Task: estimate the optB88-vdW result for a sheet of NbSe2 (+1.5% uniaxial strain in its plane, at right angles to a shortest lattice vector, other dimensions held).
Answer: work function 5.72 eV

Task: estimate the r2SCAN result for a sheet of WAsBr.
Answer: work function 4.49 eV